Calculated properties

## Pb2ZrTiO6 (space group R3m, No. 160), point defect As(O), on the 9b site with 1 Zr + 1 Ti + 1 Pb neighbours at a mean 2.19 Å
HSE results
remark: an unsure finite-size correction; the host's gap is unsure; not checked against measurements
E(+5/+3) - E_VBM: 2.13 eV
E_CBM - E(+5/+3): 1.80 eV

## Fe on Mo's site in free-standing monolayer 2H-MoS2
HSE results
remark: such values missed their lab check
acceptor ionization energy (0/−1): 1.18 eV
E_CBM - E(0/−1): 1.04 eV
Fermi-level position of the 0/-1 charge-state transition, with the vacuum level as zero: -5.20 eV
E(−1/−2) - E_VBM: 2.39 eV
E_CBM - E(−1/−2): -0.17 eV
Fermi-level position of the -1/-2 charge-state transition, with the vacuum level as zero: -3.99 eV

## zinc-blende SiGe (space group F-43m), Ag on Si's site, an ordered alloy, in its lowest form at each charge
HSE results
remark: the spin is unsure; not checked against measurements
acceptor ionization energy (0/−1): 0.50 eV
pressure coefficient of ε(0/-1) − EV: -2 meV/GPa
pressure coefficient of EC − ε(0/-1): -16 meV/GPa

## sinoite (Si2N2O), point defect Co(Si), in its lowest form at each charge
HSE results
remark: not checked against measurements
acceptor ionization energy (0/−1): 1.29 eV
pressure coefficient of ε(0/-1) − EV: 21 meV/GPa
pressure coefficient of EC − ε(0/-1): 37 meV/GPa

## 4H-SiC (space group P63mc), B on Si's site next to a vacancy of Si, on the hexagonal site of Si and the hexagonal site of Si, net spin 2 μB at charge -1 and 3 μB at charge -2, in a metastable form at charge -1
r²SCAN results
remark: may be a broken-symmetry spin state; the spin is unsure; the pair isn't bound at some charges; this method missed its lab check
E(−1/−2) - E_VBM: 1.38 eV
E_CBM - E(−1/−2): 1.23 eV

## α-Al2O3 (space group R-3c, No. 167), point defect Ir(Al), in its lowest form at each charge
DD-r²SCAN results
remark: not checked against measurements
E(+2/+1) - E_VBM: 1.90 eV
pressure coefficient of ε(+2/+1) − EV: -7 meV/GPa
pressure coefficient of EC − ε(+2/+1): 58 meV/GPa

## bixbyite In2O3, point defect Fe(In), on the In site with 6 O neighbours at a mean 2.18 Å, net spin 3 μB at charge +2 and 4 μB at charge +1, in a metastable form at charge +1
HSE results
remark: the host itself traps this carrier about as well
E(+2/+1) - E_VBM: 0.40 eV
E_CBM - E(+2/+1): 2.21 eV

## monoclinic ZrO2 (space group P2_1/c, No. 14), point defect Ru(Zr), in its lowest form at each charge
r²SCAN results
remark: not checked against measurements
E(+1/0) - E_VBM: 1.49 eV
pressure coefficient of ε(+1/0) − EV: 4 meV/GPa
pressure coefficient of EC − ε(+1/0): -3 meV/GPa

## N on O's site in amorphous In-Ga-Zn oxide (In:Ga:Zn = 1:1:4), at an O site originally bonded to Zn at 1.90 Å, Zn at 1.91 Å, In at 2.07 Å
r²SCAN results
remark: a learned potential made the glass; not checked against measurements, and a related check on crystals missed; one site in one model; may include the glass's own relaxation; includes a lasting rearrangement of the glass
E(+1/−1) - E_VBM: 0.48 eV

## cubic SrTiO3 (space group Pm-3m, No. 221), point defect Mo(i)
HSE results
remark: a lower state may be missing; less sure for a partly filled d or f shell; an unsure finite-size correction; the host's gap is unsure; this method missed its lab check
E(+6/+5) - E_VBM: 1.57 eV
E_CBM - E(+6/+5): 1.76 eV

## diamond cubic Si (space group Fd-3m, No. 227), point defect Tc(i), net spin 1 μB at charge 0 and 2 μB at charge -1
DD-r²SCAN results
acceptor ionization energy (0/−1): 0.88 eV
E_CBM - E(0/−1): 0.27 eV

## monoclinic HfO2, point defect Ce(Hf)
r²SCAN with HSE06 band edges results
remark: less sure for a partly filled d or f shell; the host's gap may be too narrow; not checked against measurements
acceptor ionization energy (0/−1): 3.74 eV
E_CBM - E(0/−1): 1.95 eV